DFT results

[Boltzmann equation in r²SCAN+rVV10, with Cl's mass set to 79.9] Sr₂PCl (R-3m), temperature: 300, mass of: Cl, mass: 79.9: wave-like tunneling fraction of the lattice thermal conductivity at 300 K from the Boltzmann transport equation in r2SCAN with the mass of one element altered = 4.11 %, four-phonon contribution to the total scattering rate of heat-carrying phonons at 300 K with one element's mass modified (BTE, r2SCAN) = 25.0 %, phonon MFP at 50% κL accumulation at 300 K from the r2SCAN BTE with the atomic mass of one element modified = 8.0 nm, κph,a (300 K, r2SCAN BTE, modified mass for one atomic species) = 2.09 W m-1 K-1, phonon thermal conductivity along the b axis at T = 300 K from r²SCAN Boltzmann transport calculations with the mass of one atomic species modified = 2.09 W m-1 K-1, lattice thermal conductivity along the c axis at 300 K (BTE, r2SCAN, one element's mass modified) = 1.46 W m-1 K-1
[Boltzmann equation in r²SCAN, with Nb's mass set to 180.9] BaNb8O14 (Pbam), temperature: 300, mass of: Nb, mass: 180.9: wave-like tunneling fraction of the lattice thermal conductivity at 300 K from the Boltzmann transport equation in r2SCAN with the mass of one element altered = 5.76 %, four-phonon contribution to the total scattering rate of heat-carrying phonons at 300 K with one element's mass modified (BTE, r2SCAN) = 3.9 %, phonon MFP at 50% κL accumulation at 300 K from the r2SCAN BTE with the atomic mass of one element modified = 73.2 nm, κph,a (300 K, r2SCAN BTE, modified mass for one atomic species) = 4.99 W m-1 K-1, phonon thermal conductivity along the b axis at T = 300 K from r²SCAN Boltzmann transport calculations with the mass of one atomic species modified = 6.66 W m-1 K-1, lattice thermal conductivity along the c axis at 300 K (BTE, r2SCAN, one element's mass modified) = 8.06 W m-1 K-1
[Boltzmann equation in r²SCAN, with Bi's mass set to 138.9] monazite-type bismuth(III) phosphate, temperature: 300, mass of: Bi, mass: 138.9: wave-like tunneling fraction of the lattice thermal conductivity at 300 K from the Boltzmann transport equation in r2SCAN with the mass of one element altered = 30.76 %, four-phonon contribution to the total scattering rate of heat-carrying phonons at 300 K with one element's mass modified (BTE, r2SCAN) = 14.2 %, phonon MFP at 50% κL accumulation at 300 K from the r2SCAN BTE with the atomic mass of one element modified = 3.0 nm, κph,a (300 K, r2SCAN BTE, modified mass for one atomic species) = 1.81 W m-1 K-1, phonon thermal conductivity along the b axis at T = 300 K from r²SCAN Boltzmann transport calculations with the mass of one atomic species modified = 1.41 W m-1 K-1, lattice thermal conductivity along the c axis at 300 K (BTE, r2SCAN, one element's mass modified) = 1.66 W m-1 K-1
[Boltzmann equation in r²SCAN, with Ga's mass set to 27] Ga2Al2GeO8 (C2/m), temperature: 300, grain: 20, mass of: Ga, mass: 27.0: wave-like tunneling fraction of the lattice thermal conductivity at 300 K from the Boltzmann transport equation in r2SCAN with the mass of one element altered = 1.92 %, four-phonon contribution to the total scattering rate of heat-carrying phonons at 300 K with one element's mass modified (BTE, r2SCAN) = 3.5 %, phonon MFP at 50% κL accumulation at 300 K from the r2SCAN BTE with the atomic mass of one element modified = 55.5 nm, κph,a (300 K, r2SCAN BTE, modified mass for one atomic species) = 14.86 W m-1 K-1, phonon thermal conductivity along the b axis at T = 300 K from r²SCAN Boltzmann transport calculations with the mass of one atomic species modified = 35.62 W m-1 K-1, lattice thermal conductivity along the c axis at 300 K (BTE, r2SCAN, one element's mass modified) = 19.10 W m-1 K-1
[Boltzmann equation in r²SCAN, with Si's mass set to 178.5] HfSi₂O₆ (C2/c), temperature: 300, mass of: Si, mass: 178.5: wave-like tunneling fraction of the lattice thermal conductivity at 300 K from the Boltzmann transport equation in r2SCAN with the mass of one element altered = 2.76 %, four-phonon contribution to the total scattering rate of heat-carrying phonons at 300 K with one element's mass modified (BTE, r2SCAN) = 9.3 %, phonon MFP at 50% κL accumulation at 300 K from the r2SCAN BTE with the atomic mass of one element modified = 72.8 nm, κph,a (300 K, r2SCAN BTE, modified mass for one atomic species) = 7.96 W m-1 K-1, phonon thermal conductivity along the b axis at T = 300 K from r²SCAN Boltzmann transport calculations with the mass of one atomic species modified = 7.44 W m-1 K-1, lattice thermal conductivity along the c axis at 300 K (BTE, r2SCAN, one element's mass modified) = 11.06 W m-1 K-1
[Boltzmann equation in r²SCAN, with S's mass set to 79] TlLaS₂ (R-3m), temperature: 300, mass of: S, mass: 79.0: wave-like tunneling fraction of the lattice thermal conductivity at 300 K from the Boltzmann transport equation in r2SCAN with the mass of one element altered = 7.27 %, four-phonon contribution to the total scattering rate of heat-carrying phonons at 300 K with one element's mass modified (BTE, r2SCAN) = 25.3 %, phonon MFP at 50% κL accumulation at 300 K from the r2SCAN BTE with the atomic mass of one element modified = 4.1 nm, κph,a (300 K, r2SCAN BTE, modified mass for one atomic species) = 1.38 W m-1 K-1, phonon thermal conductivity along the b axis at T = 300 K from r²SCAN Boltzmann transport calculations with the mass of one atomic species modified = 1.38 W m-1 K-1, lattice thermal conductivity along the c axis at 300 K (BTE, r2SCAN, one element's mass modified) = 0.71 W m-1 K-1
[Boltzmann equation in r²SCAN, with Ga's mass set to 52] Ga₃BO₆ (Pnma), temperature: 300, mass of: Ga, mass: 52.0: wave-like tunneling fraction of the lattice thermal conductivity at 300 K from the Boltzmann transport equation in r2SCAN with the mass of one element altered = 11.73 %, four-phonon contribution to the total scattering rate of heat-carrying phonons at 300 K with one element's mass modified (BTE, r2SCAN) = 6.9 %, phonon MFP at 50% κL accumulation at 300 K from the r2SCAN BTE with the atomic mass of one element modified = 24.5 nm, κph,a (300 K, r2SCAN BTE, modified mass for one atomic species) = 4.78 W m-1 K-1, phonon thermal conductivity along the b axis at T = 300 K from r²SCAN Boltzmann transport calculations with the mass of one atomic species modified = 5.43 W m-1 K-1, lattice thermal conductivity along the c axis at 300 K (BTE, r2SCAN, one element's mass modified) = 6.32 W m-1 K-1
[Boltzmann equation in r²SCAN+rVV10, with S's mass set to 48.9] Be₄Se₃S (P-4m2), temperature: 300, grain: 20, mass of: S, mass: 48.9: wave-like tunneling fraction of the lattice thermal conductivity at 300 K from the Boltzmann transport equation in r2SCAN with the mass of one element altered = 0.12 %, four-phonon contribution to the total scattering rate of heat-carrying phonons at 300 K with one element's mass modified (BTE, r2SCAN) = 6.1 %, phonon MFP at 50% κL accumulation at 300 K from the r2SCAN BTE with the atomic mass of one element modified = 143.9 nm, κph,a (300 K, r2SCAN BTE, modified mass for one atomic species) = 81.61 W m-1 K-1, phonon thermal conductivity along the b axis at T = 300 K from r²SCAN Boltzmann transport calculations with the mass of one atomic species modified = 81.61 W m-1 K-1, lattice thermal conductivity along the c axis at 300 K (BTE, r2SCAN, one element's mass modified) = 58.22 W m-1 K-1
[Boltzmann equation in r²SCAN+rVV10, with Rb's mass set to 39.1] RbGe₃As₃ (Pnma), temperature: 300, mass of: Rb, mass: 39.1: wave-like tunneling fraction of the lattice thermal conductivity at 300 K from the Boltzmann transport equation in r2SCAN with the mass of one element altered = 3.51 %, four-phonon contribution to the total scattering rate of heat-carrying phonons at 300 K with one element's mass modified (BTE, r2SCAN) = 8.8 %, phonon MFP at 50% κL accumulation at 300 K from the r2SCAN BTE with the atomic mass of one element modified = 22.0 nm, κph,a (300 K, r2SCAN BTE, modified mass for one atomic species) = 1.42 W m-1 K-1, phonon thermal conductivity along the b axis at T = 300 K from r²SCAN Boltzmann transport calculations with the mass of one atomic species modified = 6.43 W m-1 K-1, lattice thermal conductivity along the c axis at 300 K (BTE, r2SCAN, one element's mass modified) = 0.49 W m-1 K-1
[Boltzmann equation in r²SCAN+rVV10, with Bi's mass set to 74.9] BaCaMgBi2 (Cmc21), temperature: 300, mass of: Bi, mass: 74.9: wave-like tunneling fraction of the lattice thermal conductivity at 300 K from the Boltzmann transport equation in r2SCAN with the mass of one element altered = 4.36 %, four-phonon contribution to the total scattering rate of heat-carrying phonons at 300 K with one element's mass modified (BTE, r2SCAN) = 7.8 %, phonon MFP at 50% κL accumulation at 300 K from the r2SCAN BTE with the atomic mass of one element modified = 26.2 nm, κph,a (300 K, r2SCAN BTE, modified mass for one atomic species) = 2.31 W m-1 K-1, phonon thermal conductivity along the b axis at T = 300 K from r²SCAN Boltzmann transport calculations with the mass of one atomic species modified = 1.70 W m-1 K-1, lattice thermal conductivity along the c axis at 300 K (BTE, r2SCAN, one element's mass modified) = 1.53 W m-1 K-1
[Boltzmann equation in r²SCAN+rVV10, with Al's mass set to 69.7] Al₂GeTe (I-42d), temperature: 300, mass of: Al, mass: 69.7: wave-like tunneling fraction of the lattice thermal conductivity at 300 K from the Boltzmann transport equation in r2SCAN with the mass of one element altered = 1.05 %, four-phonon contribution to the total scattering rate of heat-carrying phonons at 300 K with one element's mass modified (BTE, r2SCAN) = 10.2 %, phonon MFP at 50% κL accumulation at 300 K from the r2SCAN BTE with the atomic mass of one element modified = 124.0 nm, κph,a (300 K, r2SCAN BTE, modified mass for one atomic species) = 14.04 W m-1 K-1, phonon thermal conductivity along the b axis at T = 300 K from r²SCAN Boltzmann transport calculations with the mass of one atomic species modified = 14.04 W m-1 K-1, lattice thermal conductivity along the c axis at 300 K (BTE, r2SCAN, one element's mass modified) = 13.43 W m-1 K-1
[Boltzmann equation in r²SCAN+D4, with Lu's mass set to 45] LuSbS₃ (P2₁/m), temperature: 300, mass of: Lu, mass: 45.0: wave-like tunneling fraction of the lattice thermal conductivity at 300 K from the Boltzmann transport equation in r2SCAN with the mass of one element altered = 3.66 %, four-phonon contribution to the total scattering rate of heat-carrying phonons at 300 K with one element's mass modified (BTE, r2SCAN) = 4.1 %, phonon MFP at 50% κL accumulation at 300 K from the r2SCAN BTE with the atomic mass of one element modified = 51.9 nm, κph,a (300 K, r2SCAN BTE, modified mass for one atomic species) = 4.81 W m-1 K-1, phonon thermal conductivity along the b axis at T = 300 K from r²SCAN Boltzmann transport calculations with the mass of one atomic species modified = 8.28 W m-1 K-1, lattice thermal conductivity along the c axis at 300 K (BTE, r2SCAN, one element's mass modified) = 1.04 W m-1 K-1